Calculated properties

Task: estimate the DFT-HSE06 result for the potassium zirconium tantalum oxide K₂ZrTaO₆ (space group Fm3̄m) (+0.75% equibiaxial strain in (001)).
Answer: mean density of states in a window of roughly ±0.2 eV centred on E_F 0.449 states/eV per atom, E_strain 1.952 meV/atom and average of the two in-plane principal stresses (tension taken as positive) 2.974 GPa

Q: What does DFT-r2SCAN give for ordered In₀.₂Ga₀.₈P₀.₂Sb₀.₈ (space group I4̄)?
A: The mean atomic volume is 28 Å³/atom.

Task: estimate the MS-PBEl result for the manganese platinum oxide MnPtO₃ (space group R3̄).
Answer: highest spin magnetic moment among all atomic sites 4.403 μ_B

Q: What does PET-MAD-S 1.6 (machine-learned potential) give for ordered LaIr₂Ge₀.₅Si₁.₅ (space group P4̄m2)?
A: The mean atomic volume is 18 Å³/atom.